r²SCAN predicts that Ca3UO6 in R-3 has a net magnetic moment of 0.00 μB per atom. r²SCAN gives Sr₄FePtO₈ in #65 a calculated band gap of 0.10 eV. r²SCAN gives Ba₂CdSe₃ in #62 a bulk modulus of 38 GPa. r²SCAN predicts that Al31VO48 in R3 has a volume of 8.6 Å³ per atom. HSE predicts that K₂U₃Te₄O₁₈ in #2 has a calculated band gap of 3.80 eV. r²SCAN gives BaInP in Pnma a shear modulus of 27 GPa and a Young's modulus of 66 GPa. r²SCAN gives FeCoGa in #164 a bulk modulus of 156 GPa. a hydrogen-like model (on r²SCAN's band mass) predicts that a Li dopant on a Be site in ordered BeSiAs₀.₅P₁.₅ in #5 (remark: a hydrogen-like estimate) has a defect's deepest level, from the nearer band edge of 0.06 eV and a defect's acceptor level, above the valence-band top of 0.06 eV. r²SCAN gives Fe₅Ni₂ in #12 a net magnetic moment of 2.25 μB per atom. r²SCAN predicts that Sr2Mg3Al in P63/mmc has a bulk modulus of 31 GPa. r²SCAN gives Ti4GeSi3 in P21/m a formation energy of -0.75 eV per atom. r²SCAN gives CaNi₉Si₂ in #141 a bulk modulus of 176 GPa. r²SCAN predicts that Th₂FeAl₄Ge₂ (001) in #139 has a work function of 2.65 eV. r²SCAN predicts that Nd₂CuSn₆ in #65 has a volume of 25.9 Å³ per atom. r²SCAN gives HfVN₂ in #194 a shear modulus of 131 GPa and a Young's modulus of 326 GPa. r²SCAN gives ErHf₃N₄ in #221 a volume of 12.1 Å³ per atom. r²SCAN gives GdNi3 in R-3m a density of 9.70 g/cm³, an energy above competing phases of -4 meV/atom, a cohesive energy of 4.82 eV/atom and a states at Fermi level of 0.73 per eV per atom. r²SCAN+rVV10 predicts that ordered HgSe₀.₅S₀.₅ in #156 has a shear modulus of 12 GPa and a Young's modulus of 34 GPa. r²SCAN gives BaCaNi3Ge2 in Pmma a volume of 20.0 Å³ per atom. r²SCAN+rVV10 predicts that LaAuTl₂ in #63 has a shear modulus of 23 GPa and a Young's modulus of 62 GPa. r²SCAN predicts that BiO₂ in #15 has an electrons' distance to the next band at their edge of 1.84 eV, a holes' least distance to the next band, among the states near their edge of 0.06 eV, a hole mass in the lightest direction of 1.68 mₑ, a hole mass in the heaviest direction of 5.32 mₑ, a distance from the holes' edge to the other spin's of 0.00 eV and a holes' distance to the next band at their edge of 0.51 eV. r²SCAN gives Ca₂NiAlO₅ (110) in #46 an adsorption energy of whole H2 in r2SCAN of -0.12 eV. r²SCAN predicts that Y₂Au₂In in #127 has a formation energy of -0.91 eV per atom. r²SCAN predicts that LuPdGa₂ (010) in #63 has a work function of 4.46 eV.